## C₃N₅Ta₈ (Pmm2), Pmm2 ordered phase, 46% dissimilar pairs
LDA results
remark: doubtful: it includes the strain energy of another functional's geometry
energy relative to the Pmmm ordering with 58% unlike pairs: 9.838 meV/atom